Computed values

Q: What does G₀W₀@r²SCAN, before the exciton give for SiC (I4cm)?
A: The calculated QP gap Eg (G₀W₀, no e–h interaction) is 3.62 eV.

Q: What does G₀W₀@r²SCAN, before the exciton give for Cs2PbTe2 (Ibam)?
A: The calculated QP gap Eg (G₀W₀, no e–h interaction) is 2.74 eV.

Task: estimate the G₀W₀@r²SCAN, before the exciton result for ilmenite TiSnO3.
Answer: calculated QP gap Eg (G₀W₀, no e–h interaction) 2.51 eV

Task: estimate the G₀W₀@r²SCAN, before the exciton result for TlCa5Ge9O24 (Cm).
Answer: calculated QP gap Eg (G₀W₀, no e–h interaction) 2.57 eV

Q: What does G₀W₀@r²SCAN, before the exciton give for LaInTi2Sb2O12 (P2/c)?
A: The calculated QP gap Eg (G₀W₀, no e–h interaction) is 4.97 eV.

Q: What does G₀W₀@r²SCAN, before the exciton give for LaW2AsO9 (C2/c)?
A: The calculated QP gap Eg (G₀W₀, no e–h interaction) is 6.25 eV.

Task: estimate the G₀W₀@r²SCAN, before the exciton result for AlSbO4 (P-421m).
Answer: calculated QP gap Eg (G₀W₀, no e–h interaction) 4.60 eV

Q: What does G₀W₀@r²SCAN, before the exciton give for LiMg3InO5 (Cmcm)?
A: The calculated QP gap Eg (G₀W₀, no e–h interaction) is 5.22 eV.

Q: What does G₀W₀@r²SCAN, before the exciton give for AsS2 (P21)?
A: The calculated QP gap Eg (G₀W₀, no e–h interaction) is 2.36 eV.

Task: estimate the G₀W₀@r²SCAN, before the exciton result for HgPdO2 (P21/c).
Answer: calculated QP gap Eg (G₀W₀, no e–h interaction) 1.88 eV

Q: What does G₀W₀@r²SCAN, before the exciton give for AlN (F-43m)?
A: The calculated QP gap Eg (G₀W₀, no e–h interaction) is 5.35 eV.

Q: What does G₀W₀@r²SCAN, before the exciton give for Lu15IrO24 (R-3)?
A: The calculated QP gap Eg (G₀W₀, no e–h interaction) is 3.89 eV.

Task: estimate the G₀W₀@r²SCAN, before the exciton result for BaNb2O6 (P-31m).
Answer: calculated QP gap Eg (G₀W₀, no e–h interaction) 5.37 eV

Q: What does G₀W₀@r²SCAN, before the exciton give for Ca3Cd2O5 (Immm)?
A: The calculated QP gap Eg (G₀W₀, no e–h interaction) is 3.78 eV.

Q: What does G₀W₀@r²SCAN, before the exciton give for Dy4O5Se (P-3m1) (remark: 4f levels left out)?
A: The calculated QP gap Eg (G₀W₀, no e–h interaction) is 4.07 eV.

Q: What does G₀W₀@r²SCAN, before the exciton give for ordered Hf0.875Ti0.125O2 (P-1)?
A: The calculated QP gap Eg (G₀W₀, no e–h interaction) is 4.95 eV.

Task: estimate the G₀W₀@r²SCAN, before the exciton result for CdAs2O6 (P-31m).
Answer: calculated QP gap Eg (G₀W₀, no e–h interaction) 4.92 eV

Q: What does G₀W₀@r²SCAN, before the exciton give for ordered Na0.4Li1.6O (I4/mmm)?
A: The calculated QP gap Eg (G₀W₀, no e–h interaction) is 7.52 eV.

Task: estimate the G₀W₀@r²SCAN, before the exciton result for HfZrN2IBr (P21/m).
Answer: calculated QP gap Eg (G₀W₀, no e–h interaction) 3.22 eV

Task: estimate the G₀W₀@r²SCAN, before the exciton result for orthorhombic Pr2SiO4Te (remark: 4f levels left out).
Answer: calculated QP gap Eg (G₀W₀, no e–h interaction) 3.69 eV

Q: What does G₀W₀@r²SCAN, before the exciton give for H2SiCO (Pnma)?
A: The calculated QP gap Eg (G₀W₀, no e–h interaction) is 7.47 eV.

Task: estimate the G₀W₀@r²SCAN, before the exciton result for SiSe2 (I-42d).
Answer: calculated QP gap Eg (G₀W₀, no e–h interaction) 4.03 eV

Q: What does G₀W₀@r²SCAN, before the exciton give for BiSiAsO5 (P-1)?
A: The calculated QP gap Eg (G₀W₀, no e–h interaction) is 6.10 eV.

Q: What does G₀W₀@r²SCAN, before the exciton give for smithsonite (ZnCO3) (R-3c)?
A: The calculated QP gap Eg (G₀W₀, no e–h interaction) is 6.93 eV.

Q: What does G₀W₀@r²SCAN, before the exciton give for Ga2Al4O9 (C2/m)?
A: The calculated QP gap Eg (G₀W₀, no e–h interaction) is 6.81 eV.

Q: What does G₀W₀@r²SCAN, before the exciton give for ordered K0.5Na0.5S2 (I-42d)?
A: The calculated QP gap Eg (G₀W₀, no e–h interaction) is 3.90 eV.

Task: estimate the G₀W₀@r²SCAN, before the exciton result for Zn8B12O25 (P-43m).
Answer: calculated QP gap Eg (G₀W₀, no e–h interaction) 6.05 eV